Calculated properties

## Mn→Al substitution (Mn in place of Al) at the Σ3 (111)[1-10] symmetric tilt GB in CsCl-structure RuAl, solute concentration at the boundary of 1 atom/0.62 nm²
r2SCAN meta-GGA results
remark: not checked against measurements; the fracture surfaces are metastable
Rice-Wang change in work of separation per solute atom, solute at its most stable site on either fracture surface (negative if embrittling): -0.30 eV
segregation-induced change in ideal work of fracture per unit area, solute at its most stable site on either fracture surface: -0.08 J m-2
E(solute at its most stable site on either fracture surface) − E(solute substituted in bulk RuAl): -0.30 eV

## interfacial As replacing Si in the CSL-matched interface of Ti(0001) with B20 CoSi(001), 1 solute per 1.15 nm², 6:15 surface unit cell match, twist angle 0°, Ti strain 3.4% and -0.5%
DFT (PBEsol) results
remark: the same calculation in r2SCAN missed its lab check; an idealized interface, with no sites tried inside the Ti; the partner has distorted; a lower structure may exist; a lower, rearranged form isn't counted; the interface was relaxed in a higher electronic state; the conductor would break within itself first
solute-induced change in the work of separation per solute atom in the Rice-Wang model, solute on the Ti side after fracture (negative = embrittling): 0.02 eV

## Zr at the coincidence boundary between Cu (111) and Ru (0001), 1 solute per 0.72 nm², 13:12 surface unit cell match, twist angle 16.1°, Ru strain -2.7% and -2.7%
RPBE results
remark: the same calculation in r2SCAN missed its lab check; an idealized interface, with no sites tried inside the Ru; the conductor would break within itself first
solute-induced change in the work of separation per solute atom in the Rice-Wang model, solute on the Ru side after fracture (negative = embrittling): 0.13 eV

## C substituting for N at the Σ5 (210)[001] symmetric tilt grain boundary in rock-salt TiN, one solute atom per 0.80 nm²
r2SCAN meta-GGA results
remark: not checked against measurements
Rice-Wang change in work of separation per solute atom, solute at its most stable site on either fracture surface (negative if embrittling): -0.09 eV
segregation-induced change in ideal work of fracture per unit area, solute at its most stable site on either fracture surface: -0.02 J m-2
E(solute at its most stable site on either fracture surface) − E(solute substituted in bulk TiN): -0.16 eV

## tantalum impurity at the asymmetric Σ9 CSL boundary on (111)/(-1-15), tilted about [1-10], in fcc Cu, solute concentration at the boundary of 1 atom/1.00 nm²
r2SCAN meta-GGA results
remark: only its sign was checked against measurements
Rice-Wang change in work of separation per solute atom, solute at its most stable site on either fracture surface (negative if embrittling): 0.26 eV
segregation-induced change in ideal work of fracture per unit area, solute at its most stable site on either fracture surface: 0.04 J m-2

## Ta→Al substitution (Ta in place of Al) at the Σ3 (111)[1-10] symmetric tilt GB in CsCl-structure IrAl, solute concentration at the boundary of 1 atom/0.62 nm²
r2SCAN meta-GGA results
remark: not checked against measurements; the fracture surfaces are metastable
Rice-Wang change in work of separation per solute atom, solute at its most stable site on either fracture surface (negative if embrittling): 0.38 eV
segregation-induced change in ideal work of fracture per unit area, solute at its most stable site on either fracture surface: 0.10 J m-2
E(solute at its most stable site on either fracture surface) − E(solute substituted in bulk IrAl): -1.96 eV

## Ni substituting for Sc at the coincidence interface of Al3Sc(111) with Ti(0001), one solute atom per 0.87 nm², matched at 1:4 surface cells, rotated by 0°, Ti strained by -1.6% and -1.6%
RPBE results
remark: the same calculation in r2SCAN missed its lab check; an idealized interface, with no sites tried inside the Ti; the conductor would break within itself first
solute-induced change in the work of separation per solute atom in the Rice-Wang model, solute on the Ti side after fracture (negative = embrittling): 1.47 eV

## atom of phosphorus replacing ruthenium at the coincidence interface joining the (110) face of RuAl to the (0001) face of titanium, 1 solute per 1.26 nm², 10:18 surface unit cell match, twist angle 5.3°, Ti strain -2.2% and -4.2%
RPBE results
remark: the same calculation in r2SCAN missed its lab check; an idealized interface, with no sites tried inside the Ti; the conductor would break within itself first
solute-induced change in the work of separation per solute atom in the Rice-Wang model, solute on the Ti side after fracture (negative = embrittling): -2.10 eV

## manganese at the coincidence interface joining Mo(110) to a graphene bilayer, solute coverage of one atom per 1.12 nm², surface unit cells matched 16:22, relative rotation 6.2°, -0.1% and -2.6% strain on graphene
rev-vdW-DF2 results
remark: the same calculation in r2SCAN missed its lab check; an idealized interface, with no sites tried inside the graphene
solute-induced change in the work of separation per solute atom in the Rice-Wang model, solute on the Mo side after fracture (negative = embrittling): 0.00 eV

## substitutional Mo_Si at the coincidence-site interface of C54-structure TiSi2(001) with 3C-SiC(111) terminated by Si, one solute in every 0.59 nm², 3:7 surface cells coincident, 10.7° twist, SiC lattice strained by 1.6% and 1%, axes ordered from a (shortest) to c (longest)
r2SCAN meta-GGA results
remark: this method missed its lab check; an idealized interface, with no sites tried inside the SiC
Rice-Wang change in cleavage work per impurity atom (negative when embrittling), impurity left on the TiSi2 side of the cleaved interface: 0.71 eV
shift in the work of separation per unit interface area due to segregation, for cleavage leaving the solute on TiSi2: 0.19 J m-2

## Mn substituting for Co at the coincidence interface of Si-terminated CoSi2(111) with Si-terminated 3C-SiC(111), 1 solute per 1.10 nm², 9:13 surface unit cell match, twist angle 13.9°, SiC strain 1.5% and 1.5%
DFT (PBEsol) results
remark: the same calculation in r2SCAN missed its lab check; an idealized interface, with no sites tried inside the SiC; includes a transfer of charge that parted faces wouldn't have
Rice-Wang change in cleavage work per impurity atom (negative when embrittling), impurity left on the SiC side of the cleaved interface: 0.97 eV

## interfacial La in the Cu(111)/N-TiN(111) coincidence interface (N-terminated TiN), 1 solute per 0.66 nm², 4:3 surface unit cell match, twist angle 30°, TiN strain -2.4% and -2.4%
r2SCAN meta-GGA results
remark: this method missed its lab check; an idealized interface, with no sites tried inside the TiN; may depend strongly on the coverage; the two sides sheared, so it depends on the coverage
solute-induced change in the work of separation per solute atom in the Rice-Wang model, solute on the Cu side after fracture (negative = embrittling): -1.33 eV
work of separation with solute minus that without, per area (solute on the Cu side of the fracture): -0.32 J m-2

## interstitial C at the coincidence interface of tetragonal MoSi2(110) with N-terminated WC-type TaN(0001), one solute atom per 0.71 nm², matched at 4:9 surface cells, rotated by 0.1°, TaN strained by 2.8% and 2.5%
RPBE results
remark: the same calculation in r2SCAN missed its lab check; an idealized interface, with no sites tried inside the TaN; the fracture surfaces are metastable
Rice-Wang change in cleavage work per impurity atom (negative when embrittling), impurity left on the MoSi2 side of the cleaved interface: -1.14 eV

## Zn at the coincidence interface of Mo(110) with Ti(0001), one solute atom per 1.05 nm², matched at 15:14 surface cells, rotated by 0.4°, Ti strained by 1.4% and -0.6%
DFT (PBEsol) results
remark: the same calculation in r2SCAN missed its lab check; an idealized interface, with no sites tried inside the Ti; the partner has distorted; may depend strongly on the coverage
solute-induced change in the work of separation per solute atom in the Rice-Wang model, solute on the Ti side after fracture (negative = embrittling): 0.67 eV

## Ti→Rh substitution (Ti in place of Rh) at the Σ3 (111)[1-10] symmetric tilt GB in CsCl-structure RhAl, solute concentration at the boundary of 1 atom/0.61 nm²
r2SCAN meta-GGA results
remark: not checked against measurements; the fracture surfaces are metastable
solute-induced change in the work of separation per solute atom in the Rice-Wang model, solute staying where cleavage leaves it (negative = embrittling): -0.51 eV
work of separation with solute minus that without, per area (solute not moved to another surface site after cleavage): -0.13 J m-2
ΔE_seg,surf vs substitutional site in bulk RhAl, as-cleaved solute position, negative if bound: -1.70 eV

## Mn substituting for Si at the coincidence interface of C54 TiSi2(001) with Ti-terminated TiN(111), one solute in every 1.38 nm², 7:19 surface cells coincident, 4.2° twist, TiN lattice strained by -3.1% and -3.6%, axes ordered from a (shortest) to c (longest)
RPBE results
remark: the same calculation in r2SCAN missed its lab check; an idealized interface, with no sites tried inside the TiN; may depend strongly on the coverage; the host has moments that may be an artifact; the interface was relaxed in a higher electronic state; the conductor would break within itself first
Rice-Wang change in cleavage work per impurity atom (negative when embrittling), impurity left on the TiSi2 side of the cleaved interface: -0.08 eV